Computed values

formula  symmetry  functional  maximum local spin moment [μ_B]
PaCl4  I41/amd  HISS  0.914